{"compound": "the reaction RuCp2* → Ru(cyclo[CCHCHCHCH])(Cp)* + H* on Ru(0001) precovered with 7.5 CO per nm²", "system": "1.59 nm² cell", "method": "harmonic transition-state theory on r2SCAN+rVV10//rev-vdW-DF2", "remark": "the same calculation in rev-vdW-DF2 missed its lab check on clean surfaces' barriers; any barrier to entering the layer is left out; may be too fast, as any rise to the separated fragments isn't counted", "log10 γ (reaction probability per gas-phase collision with the surface, no blocking by the layer, 300 °C)": 0.0}
{"compound": "elementary step *N₂H₄ → 2 *NH₂ on Mo(321) in the presence of 12.6 preadsorbed NH species per nm²", "system": "cell cross-section 1.11 nm^2", "method": "harmonic transition-state theory on RPBE//rev-vdW-DF2", "remark": "the barrier may be too high, as the path starts above the reactants' lowest state; any barrier to entering the layer is left out", "log10 γ (reaction probability per gas-phase collision with the surface, no blocking by the layer, 300 °C)": -6.9}
{"compound": "Ir(acac)(CO)₂(a) → Ir(CO)₂(a) + acac(a) on Al-covered Ir(111), 11.2 Al per nm²", "system": "1.61 nm² cell, acac: acetylacetonate", "method": "harmonic transition-state theory on rev-vdW-DF2", "remark": "this method missed its lab check on clean surfaces' barriers; the surface itself rearranges; the layer rearranges into a higher form than its reference, and a lower one may exist; the search may have missed a lower arrangement of the layer; no saddle was found on the path; may be too fast, as any rise to the separated fragments isn't counted", "common logarithm of the reaction probability per molecule striking the surface from the gas at 300 °C": 0.0}
{"compound": "reaction Rh(EtCp)(chd)* → Rh(chd)* + (EtCp)* on Rh(111) precovered with 7.6 CO per nm²", "system": "1.57 nm² cell, chd: 1,3-cyclohexadiene", "method": "harmonic transition-state theory on rev-vdW-DF2", "remark": "this method missed its lab check on clean surfaces' barriers; a lower path may have been missed; any barrier to entering the layer is left out; DFT didn't follow the whole path; may be too fast, as any rise to the separated fragments isn't counted", "log10 γ (reaction probability per gas-phase collision with the surface, no blocking by the layer, 300 °C)": 0.0}